* TiW6Al in R-3m: HSE lowest optical phonon frequency at Γ (imaginary shown as negative) 101.9 1/cm
* LaCoGe in P4/nmm, biaxially strained by -0.75% in the (001) plane: PBEsol+DMFT largest long-lived d-shell local moment in the paramagnetic state 0.391 μ_B, highest instantaneous on-site magnetic moment of the d electrons 1.459 μ_B, m*/m_band 1.676
* Nb2SSe3 in P3m1: GFN1-xTB (tight binding) volume per atom 17 A^3/atom
* PdWS2Se2 in P-3m1: r2SCAN+rVV10 electronic DOS in a window of about ±0.2 eV centered on the Fermi energy 0.278 states/eV per atom
* La2ScInO6 in C2/m: SCAN+rVV10 (remark: doubtful: it includes the strain energy of another functional's geometry) E_f -3.4 eV atom⁻¹
* Mg2ZnS2Te in P3m1: GGA-PBEsol volume per atom 19 A^3/atom
* InGa2Al3As6 in P3m1: optB86b-vdW (remark: doubtful: it includes the strain energy of another functional's geometry) E_f -0.4 eV atom⁻¹
* FeC4N6 in P42/mnm: GGA-PBEsol bulk modulus 72 GPa